With r2SCAN meta-GGA, we obtain for CaPb2PtO6 (Cmmm) a color coordinate L* of 53, a colour parameter a* of 0.00, a CIELAB b* of 3 and a C* (CIELAB color) of 3.
With r2SCAN meta-GGA, we obtain for YSc₂Ni₄Ge₄ (Immm) an average interband contribution to Im(ε) in the 800–2500 nm range of 21.